DFT results

* one Al atom on free-standing pristine monolayer 1H-MoS2, at 6% biaxial tension: HSE06+rVV10 on r2SCAN+rVV10 geometries (remark: not checked against measurements) through-sheet diffusion barrier from where the atom lands 0.86 eV
* diamond (carbon), W_C defect, minimum-energy configuration at every charge state: DD-r2SCAN (+1/0) defect level above the top of the valence band 1.27 eV, rate of change with pressure of E_T − E_V for the (+1/0) level 1 meV/GPa, linear pressure coefficient of E_CBM − ε(+1/0) 4 meV/GPa
* wurtzite ZnO with 50% Mg on the cation sublattice, the Mg atoms filling neighboring basal planes in turn, fully relaxed Zn24Mg24O48 supercell: r2SCAN+rVV10 density (ρ) 4.310 g/cm³, effective polar phonon frequency perpendicular to c 456 1/cm, effective polar phonon frequency (∥ c) 428 1/cm
* clean TiN(100) surface, reaction MoO2Cl2 → MoO2Cl* + Cl* at a full inhibitor layer of benzenethiol (bound by PhSH → C6H5S* + ½ H2; 2.8 per nm²), lateral cell area 1.78 nm², under 10 Pa of gas: transition-state theory on rev-vdW-DF2//r2SCAN+rVV10 (remark: not checked against measurements; from a constrained structure, not a true saddle; the inhibitors move aside, over an unknown barrier; with estimated vibrations) common logarithm of the rate coefficient for the reverse process (per second) at 400 °C 11.0, log10 of the forward rate per site in s⁻¹ at 400 °C, ignoring the reverse reaction 4.2
* adsorbate-free Rh (111) facet, Cl atom (bonded to 3 Rh of the surface) of reacted HCl (split into Cl (on Rh) and H (on Rh)), adsorption density 1.01 nm⁻²: RPBE ΔSCF on r2SCAN+rVV10 geometries (remark: not checked against measurements; other products may be lower) Cl 2p3/2 XPS chemical shift referenced to Cl bonded to H in the free HCl molecule after addition of the adsorbate-free surface's work function -3.69 eV
* amorphous InGaZnO4 (cooled at 270 K/ps), O atom (bonded to 2 In, 1 Ga and 1 Zn; 3.20 Å from the defect) at interstitial H (charge -1; as a hydroxyl; nearest metals Zn at 2.6 Å, Zn at 2.7 Å, Zn at 2.8 Å, In at 2.9 Å and In at 3.3 Å): r2SCAN meta-GGA (remark: not checked against measurements; a learned potential made the glass; metals trap two of the electrons, and in HSE06 such forms are almost never as stable as charge +1; includes a lasting rearrangement of the glass; without the cell's charged background, about 0.2 eV higher per unit of positive charge; with the core hole its sign may differ) initial-state O 1s binding energy relative to the average for oxygen in the defect-free film 0.32 eV, initial-state contribution to the O 1s binding energy shift, referenced to the same atom with no defect present 0.17 eV
* aqueous equilibrium [SiO(OH)3]⁻ + C6H5NO2 ⇌ [Si(C6H4NO2)(OH)4]⁻, ligand, in any protonation state: picolinate: ωB97M-V/SMD//B3LYP-D4 with 12 explicit outer waters plus a DLPNO-CCSD(T) correction found without them (remark: not checked against measurements, and ωB97M-V/SMD's mean absolute error on binding constants is 1.8 log units) base-10 logarithm of the equilibrium constant at 25 °C -1.5
* pre-reactive complex for HfI4 + Si(OH)(CH3)(OSiH3)2 → Hf(OSi(CH3)(OSiH3)2)I3 + HI (gas phase), singlet; second reactant: a molecular model of a silanol beside a methyl; surface modeled: a low-k organosilicate: r2SCAN-D4//ωB97X-D3(BJ) (remark: not checked against measurements) H_rel (298 K, separated reactants as zero) -63.8 kJ mol⁻¹
* amorphous In-Ga-Zn oxide (In:Ga:Zn = 1:4:1), In atom (bonded to 5 O; 4.00 Å from the defect) at an O vacancy holding one H (charge +1; as H on metal; the missing O was bonded to 3 Ga; nearest metals Ga at 1.8 Å, Ga at 2.0 Å, Ga at 2.1 Å, Ga at 2.8 Å and Ga at 3.4 Å): r2SCAN meta-GGA (remark: not checked against measurements; a learned potential made the glass; without the cell's charged background, about 0.2 eV higher per unit of positive charge; with the core hole its sign may differ) initial-state In 1s binding energy relative to the average for indium in the defect-free film 0.39 eV, initial-state contribution to the In 1s binding energy shift, referenced to the same atom with no defect present 0.10 eV
* In-Zn-O in the amorphous phase (In:Zn at. ratio 1:1), H atom (neighbours Zn at 1.65 Å (which has 3 O), In at 1.94 Å (5 O); nearest O at 2.43 and 2.53 Å) at interstitial H (charge -1; as H on metal; nearest metals Zn at 1.6 Å, In at 1.9 Å, Zn at 2.4 Å, Zn at 2.7 Å and In at 2.8 Å): HSE06 on r2SCAN geometries (remark: such values missed their lab check, which had only other elements; a learned potential made the glass; usually not the lowest form at this charge) ²H quadrupolar coupling constant (C_Q) 0.050 MHz, quadrupole asymmetry parameter η 0.54
* amorphous In-Ga-Zn oxide (In:Ga:Zn = 5:1:6), O atom (bonded to 3 In and 1 Zn at 1.92 to 2.33 Å), defect-free, quenched sample 4: HSE06 on r2SCAN geometries (remark: such values missed their lab check; a learned potential made the glass) oxygen-17 quadrupolar coupling C_Q -2.46 MHz
* gas-phase reaction Al(iPr-amd)(C2H5)2 → Al(iPr-amd)(C2H5) + C2H5, iPr-amd: N,N'-diisopropylacetamidinate: ωB97M(2)//PBE0-D3(BJ) (remark: not checked against measurements) ΔH_r(T = 298 K) 341.3 kJ mol⁻¹
* beta-Ga2O3 (space group C2/m), Al on Ga's site next to interstitial O, charge -1, spin 1/2, on the Ga site with 6 O at a mean 2.00 Å, about C1 symmetry, nucleus: Ga with 6 O at 1.93 to 2.15 Å, 2.54 Å from the atom with the most spin: PBEsol on HSE06 geometries (remark: this charge is never the stable one) ⁶⁹Ga nuclear quadrupole coupling eQV_zz/h 19.6 MHz, local spin population from Voronoi analysis -0.003 electrons
* amorphous mixed oxide of indium, gallium and zinc in the atomic proportions 1:3:6, O atom (bonded to 1 Ga and 2 Zn; 2.60 Å from the defect) at an O vacancy holding two H (charge +2; as one H on metal and a hydroxyl; the missing O was bonded to 1 In, 1 Ga and 2 Zn; nearest metals Ga at 1.9 Å, Zn at 2.0 Å, Zn at 2.2 Å, In at 3.1 Å and Ga at 3.5 Å): LAK on r2SCAN geometries (remark: such values missed their lab check; a learned potential made the glass; the sign means little, as η is near 1) oxygen-17 quadrupolar coupling C_Q -2.67 MHz
* the reaction Al(C2H5)3* + Ti(N(CH3)2)2Cl2* → Al(C2H5)3Cl* + Ti(N(CH3)2)2Cl* on Al-terminated γ-TiAl(110): harmonic transition-state theory on rev-vdW-DF2 (remark: this method missed its lab check on barriers; close to its periodic image, so may depend on the cell's size; further bonds break past the saddle) log10 of the forward reaction rate per site in s⁻¹ at unit coverages and 200 °C 3.4, log10 of the forward reaction rate per site in s⁻¹ at unit coverages and 300 °C 5.0, log10 of the forward reaction rate per site in s⁻¹ at unit coverages and 400 °C 6.2, 300 °C reverse rate constant per site at unit coverages, log10(k/s⁻¹) 4.6
* amorphous mixed oxide of indium, gallium and zinc in the atomic proportions 1:3:2, O atom (bonded to 1 In and 2 Zn at 1.94 to 2.10 Å), non-defective cell, melt-quench realization 1: HSE06 on r2SCAN geometries (remark: such values missed their lab check; a learned potential made the glass) oxygen-17 quadrupolar coupling C_Q 3.27 MHz
* hydrogenated a-SiCN containing 39 atom % H (Si36N22C28H54 supercell), reaction Si-N + HF → Si-F + H-N of one molecule with one Si-N bond, lowest-lying among such bonds considered: rev-vdW-DF2 on r2SCAN+rVV10 geometries (remark: barely checked against measurements; the glass is a bond-switching model; probably about 0.2 eV too low, to judge by coupled cluster on molecules; the molecule may have easier ways to react) transition-state energy relative to the gas-phase molecule and pristine glass -0.33 eV
* β-Si3N4 (space group P63/m), Ge on Si's site next to a vacancy of N, on the N site with 3 Si neighbours at a mean 1.74 Å, net spin 0 μB at charge +1 and 1 μB at charge 0, in a metastable form at charge 0: DD-r2SCAN (+1/0) defect level above the top of the valence band 3.97 eV, (+1/0) defect level below the bottom of the conduction band 2.98 eV
* monoclinic hafnium oxide (space group P2_1/c, no. 14), Cu_i defect, charge state -1: r2SCAN meta-GGA Bader effective charge of an individual Hf atom at a distance of 4.4 Å from the defect center 2.63 e, Bader effective charge of an individual Hf atom at a distance of 4.8 Å from the defect center 2.65 e
* isolated system of one neutral gallium atom and one neutral lead atom, lowest-lying state found, rV(r)/(Z_1Z_2) in atomic units: scalar-relativistic r2SCAN (remark: not checked against measurements) screening function at r = 0.35 Å 0.0843, screening function at r = 0.4 Å 0.0664, screening function at r = 0.45 Å 0.0529, screening function at r = 0.5 Å 0.0420, screening function at r = 0.6 Å 0.0266, screening function at r = 0.7 Å 0.0176
* RhSi (space group P213), slip by [100] on (001), between atomic planes 1.43 Å apart: LDA on r2SCAN geometries (remark: not checked against measurements) unstable stacking energy, atoms relaxed laterally as well as along the fault normal 1569 mJ/m²
* bare W(110), reaction [C2H3O2]* + WCl5 → Cl* + [C2H3O2]WCl4* at a full inhibitor layer of acetic acid (bound by AcOH → C2H3O2* + ½ H2; 7.4 per nm²), less one molecule per cell,, 1.48 nm² cell, gas at 10 Pa: transition-state theory on rev-vdW-DF2//r2SCAN+rVV10 (remark: not checked against measurements; a structure isn't fully relaxed; an upper limit; each molecule is taken to wait as the bound ion; from a constrained structure, not a true saddle; the true top may be higher; with estimated vibrations) log10 γ (γ = reaction probability per collision) at 400 °C -13.7
* Mo vacancy on Si-terminated A15 Mo3Si(210), ideal bulk truncation, energetically most favorable termination: DFT (PBEsol) (remark: the same calculation in r2SCAN missed its lab check on pure metals' adatoms; this ideal face wouldn't be stable in equilibrium) migration energy barrier in the [001] direction 1.63 eV
* tantalum (space group Im-3m, no. 229), interstitial B at the 1/2⟨111⟩ edge dislocation, 1/2⟨111⟩(110) slip system, dislocation line along ⟨112⟩, one defect every 8.0 Å along the dislocation: DFT (PBEsol) B nearest-neighbour distance in bulk 2.09 angstrom, Löwdin atomic charge on B (bulk) -0.80 e